Simulation summary

formula, symmetry, system, method, remark, result
O2Si, P42/mnm, "cleavage on the (001) plane, rutile phase, mixed Si/O termination on both faces, cut through a 1.33 Å interlayer gap", r2SCAN, -, normal traction Tn at rigid opening δ = 0.15 Å 47.7 GPa; normal traction Tn at rigid opening δ = 0.3 Å 71.0 GPa; normal traction Tn at rigid opening δ = 0.45 Å 78.4 GPa; normal traction Tn at rigid opening δ = 0.6 Å 76.4 GPa; normal traction Tn at rigid opening δ = 0.8 Å 66.1 GPa; normal traction Tn at rigid opening δ = 1.05 Å 49.6 GPa
MoSi2, I4/mmm, "cleavage through a sheet of Si on Mo sites in the (001) plane, C11b-type, 2.44 Si atoms/nm², i.e. 1 per 4 in-plane primitive cells, neutral supercell, 1.33 Å gap between cut planes, Si on both fracture surfaces", r2SCAN, -, normal traction Tn at rigid opening δ = 2.2 Å 4.23 GPa
CaO, Fm-3m, "cleavage on the (110) plane, interlayer spacing 1.69 Å at the cut, mixed Ca/O termination on both faces", r2SCAN, -, normal traction Tn at rigid opening δ = 1.4 Å 14.3 GPa; normal traction Tn at rigid opening δ = 1.9 Å 8.65 GPa; normal traction Tn at rigid opening δ = 2.6 Å 3.84 GPa; normal traction Tn at rigid opening δ = 3.6 Å 1.11 GPa
Cu, Fm-3m, "cleavage through a sheet of Ti on Cu sites in the (100) plane, titanium sheet concentration 3.92/nm², equivalent to 1 in every 4 primitive planar cells, neutral supercell, split at an interlayer distance of 1.79 Å", r2SCAN, -, normal traction Tn at rigid opening δ = 0.25 Å 17.8 GPa; normal traction Tn at rigid opening δ = 0.45 Å 22.7 GPa; normal traction Tn at rigid opening δ = 0.65 Å 23.7 GPa; normal traction Tn at rigid opening δ = 0.9 Å 21.8 GPa; normal traction Tn at rigid opening δ = 1.4 Å 14.1 GPa; normal traction Tn at rigid opening δ = 2.2 Å 5.40 GPa
Mo, Im-3m, "cleavage through a sheet of Zr on Mo sites in the (100) plane, zirconium sheet concentration 2.52/nm², equivalent to 1 in every 4 primitive planar cells, neutral supercell, split at an interlayer distance of 1.58 Å", r2SCAN, r2SCAN probably overstates the clean faces' magnetism, normal traction Tn at rigid opening δ = 0.25 Å 28.9 GPa; normal traction Tn at rigid opening δ = 0.45 Å 37.9 GPa; normal traction Tn at rigid opening δ = 0.65 Å 39.8 GPa; normal traction Tn at rigid opening δ = 0.9 Å 36.7 GPa; normal traction Tn at rigid opening δ = 1.4 Å 26.5 GPa; normal traction Tn at rigid opening δ = 2.2 Å 12.1 GPa
Rh, Fm-3m, "cleavage through a sheet of interstitial F in the (111) plane, fluorine sheet concentration 4.0/nm², equivalent to 1 in every 4 primitive planar cells, neutral supercell, split at an interlayer distance of 2.19 Å", r2SCAN, r2SCAN probably overstates the clean faces' magnetism, normal traction Tn at rigid opening δ = 0.25 Å 16.2 GPa; normal traction Tn at rigid opening δ = 0.38 Å 17.7 GPa; normal traction Tn at rigid opening δ = 0.45 Å 17.5 GPa; normal traction Tn at rigid opening δ = 0.65 Å 14.9 GPa; normal traction Tn at rigid opening δ = 0.9 Å 11.6 GPa; normal traction Tn at rigid opening δ = 1.4 Å 6.28 GPa
Ru, P63/mmc, "cleavage through a sheet of In on Ru sites in the (0001) plane, 3.95 In per nm² or 1 per 4 primitive cells of the plane, neutral cell, cut between atomic planes 2.13 Å apart", r2SCAN, r2SCAN probably overstates the clean faces' magnetism, normal traction Tn at rigid opening δ = 0.25 Å 27.1 GPa; normal traction Tn at rigid opening δ = 0.45 Å 32.0 GPa; normal traction Tn at rigid opening δ = 0.54 Å 32.4 GPa; normal traction Tn at rigid opening δ = 0.65 Å 31.8 GPa; normal traction Tn at rigid opening δ = 0.9 Å 27.7 GPa; normal traction Tn at rigid opening δ = 1.4 Å 16.9 GPa
Al3Zr, I4/mmm, "cleavage on the (100) plane, D0₂₃, 2.00 Å plane spacing across the cut, Zr+Al-terminated on both sides", r2SCAN, -, normal traction Tn at rigid opening δ = 1.05 Å 21.8 GPa; normal traction Tn at rigid opening δ = 1.4 Å 14.7 GPa; normal traction Tn at rigid opening δ = 1.9 Å 5.75 GPa; normal traction Tn at rigid opening δ = 2.6 Å 1.81 GPa; normal traction Tn at rigid opening δ = 3.6 Å 0.72 GPa
NbAl3, I4/mmm, "cleavage on the (101) plane, D022 structure, cut between atomic planes 0.87 Å apart, with Al outermost on both sides", r2SCAN, r2SCAN probably overstates the clean faces' magnetism, normal traction Tn at rigid opening δ = 1.05 Å 24.7 GPa; normal traction Tn at rigid opening δ = 1.4 Å 18.5 GPa; normal traction Tn at rigid opening δ = 1.9 Å 10.4 GPa; normal traction Tn at rigid opening δ = 2.6 Å 4.51 GPa; normal traction Tn at rigid opening δ = 3.6 Å 1.34 GPa
NTi, Fm-3m, "cleavage through a sheet of Hf on Ti sites in the (100) plane, Hf at 2.79 atoms per nm² = 1 per 4 primitive cells of the plane, no net charge, fracture between atomic planes spaced 2.12 Å, Ti+N-terminated on both sides", r2SCAN, -, normal traction Tn at rigid opening δ = 2.2 Å 2.36 GPa
NTa, P-6m2, "cleavage through a sheet of interstitial C in the (10-10) plane, WC structure type, 2.95 C/nm² = 1 per 4 primitive 2D cells, no net cell charge, interplanar spacing at the cut 1.70 Å, terminations N and Ta on the two faces", r2SCAN, r2SCAN probably overstates the clean faces' magnetism, normal traction Tn at rigid opening δ = 0.25 Å 52.6 GPa; normal traction Tn at rigid opening δ = 0.41 Å 58.6 GPa; normal traction Tn at rigid opening δ = 0.45 Å 58.4 GPa; normal traction Tn at rigid opening δ = 0.65 Å 51.2 GPa; normal traction Tn at rigid opening δ = 0.9 Å 31.3 GPa; normal traction Tn at rigid opening δ = 1.4 Å 7.72 GPa
AlNTi2, P63/mmc, "cleavage on the (0001) plane, hexagonal MAX phase, split between the Ti and Al planes, 2.24 Å apart", r2SCAN, r2SCAN probably overstates the clean faces' magnetism, normal traction Tn at rigid opening δ = 1.05 Å 25.8 GPa; normal traction Tn at rigid opening δ = 1.4 Å 19.9 GPa; normal traction Tn at rigid opening δ = 1.9 Å 11.5 GPa; normal traction Tn at rigid opening δ = 2.6 Å 3.33 GPa; normal traction Tn at rigid opening δ = 3.6 Å 0.71 GPa
CoSi2, Fm-3m, "cleavage on the (210) plane, fluorite-type structure, cut between atomic planes 0.59 Å apart, with Co outermost on one side and Si on the other", r2SCAN, r2SCAN probably overstates the clean faces' magnetism, normal traction Tn at rigid opening δ = 1.05 Å 23.7 GPa; normal traction Tn at rigid opening δ = 1.4 Å 17.0 GPa; normal traction Tn at rigid opening δ = 1.9 Å 9.41 GPa; normal traction Tn at rigid opening δ = 2.6 Å 4.09 GPa; normal traction Tn at rigid opening δ = 3.6 Å 1.21 GPa
Si, Fd-3m, "cleavage through a sheet of interstitial Fe in the (111) plane, iron sheet concentration 1.95/nm², equivalent to 1 in every 4 primitive planar cells, neutral supercell, split at an interlayer distance of 2.36 Å", r2SCAN, -, normal traction Tn at rigid opening δ = 0.25 Å 16.2 GPa; normal traction Tn at rigid opening δ = 0.45 Å 19.4 GPa; normal traction Tn at rigid opening δ = 0.53 Å 19.6 GPa; normal traction Tn at rigid opening δ = 0.65 Å 19.3 GPa; normal traction Tn at rigid opening δ = 0.9 Å 17.3 GPa; normal traction Tn at rigid opening δ = 1.4 Å 11.3 GPa